DFT results

According to Boltzmann equation in r2SCAN, Li₆TeO₆ [R-3] has a wave-like tunneling fraction of the lattice thermal conductivity at room temperature from the Boltzmann transport equation with r2SCAN of 17.42 %, a ratio of largest to smallest principal lattice thermal conductivity at room temperature from the phonon Boltzmann equation at the r²SCAN level of 1.20, a smallest eigenvalue of the κ_L tensor at room temperature (r2SCAN-BTE) of 3.54 W/m·K, an average phonon linewidth-to-frequency ratio at room temperature from the Boltzmann transport equation with r2SCAN of 6.20 % and a Tr(κ_L)/3 (r2SCAN, T = 300 K) of 4.01 W/m·K.

According to r2SCAN, Y₃Cu₂Ga [P2₁/m] (nonmagnetic calculation) has a ρ_calc of 5.77 g/cm³, a cohesion energy of 4.21 eV atom⁻¹ and an electronic density of states at the Fermi level N(E_F) of 0.606 per eV per atom.

According to r2SCAN+rVV10, Tl₂Ca₃I₈ [R-3m] has a net magnetization of 0.00 μ_B/atom.

According to r2SCAN, brannerite-type ZnV₂O₆ has a modulus of rigidity of 37 GPa and an E of 93 GPa.

At the r2SCAN level, GdCo₁₂B₆ [R-3m] shows a net magnetization of 0.13 μ_B/atom. In experiments on it, the saturation moment per atom is 0.0942 μB (4.2 K, at 5 T).

At the Boltzmann equation in r2SCAN+rVV10 level, Mg₂CdSeS₂ [Cmc2₁] shows a wave-like tunneling fraction of the lattice thermal conductivity at room temperature from the Boltzmann transport equation with r2SCAN of 2.21 %, a ratio of largest to smallest principal lattice thermal conductivity at room temperature from the phonon Boltzmann equation at the r²SCAN level of 1.34, a smallest eigenvalue of the κ_L tensor at room temperature (r2SCAN-BTE) of 5.55 W/m·K, an average phonon linewidth-to-frequency ratio at room temperature from the Boltzmann transport equation with r2SCAN of 1.21 % and a direction-averaged lattice thermal conductivity κ_L at room temperature from dispersion-corrected r2SCAN of 6.43 W/m·K.

According to phonons alone in r2SCAN, at 300 K, SmPd₂Ga [Pnma] has an electronic mean free path ℓ at room temperature of 4.21 nm and a r2SCAN electron-phonon resistivity at room temperature, SOC-corrected where applicable of 50.91 μΩ-cm.

At the r2SCAN level, Sc3NiC4 [Immm] shows a lowest optical phonon frequency ω_opt(Γ) of 199 cm-1 and a highest Γ-point phonon frequency without LO–TO splitting of 1042 cm-1.

According to Meep, on r2SCAN, Hf₂Zr₃Ge₄ [P2₁/c] has a wire-grid polarisation extinction ratio for 365 nm light of 32.2 dB and a wire-grid polarizer transmittance at 365 nm of 64 %.

According to Meep, on r2SCAN, Ti₄AgCdC₂ [P-6m2] has a wire-grid polarisation extinction ratio for 193 nm light of 19.6 dB and a wire-grid polarizer transmittance at 193 nm of 31 %.

According to r2SCAN with independent particles and HSE06's gap, where absorption reaches 1 per μm, Bi₆TiO₈(PO₄)₂ [C2] (remark: 0.35 eV above the gap) has an optical absorption edge taken at α = 1 μm⁻¹ of 4.50 eV.

According to r2SCAN+rVV10, a (1 0 2)-oriented Zn₄TeSe₃ surface [I-42m] has a valence band maximum below the vacuum level of 5.79 eV.